Computed values

B1 Fe1 Ni1, (010)-cut slab, ~8 Å slab cut parallel to {100} of the tetragonal parent structure, with Mn occupying the outermost Fe sites; GGA-PBEsol; average nearest-neighbor distance: 2.027 Å; thickness excluding van der Waals radii: 6.762 Å; substituent–host nearest-neighbor distance in the film: 2.126 Å
1T-HfSe2, 2D sheet, 4-layer stack; LDA; electron affinity: 5.35 eV